Simulation summary

Sn2ZnCuO6 (R3)
functional: HSE06
net moment: 0.10 μB/atom

D019 GaFe3, (10-10)-plane biaxial strain: -0.8%
functional: optB86b-vdW
net moment: 1.55 μB/atom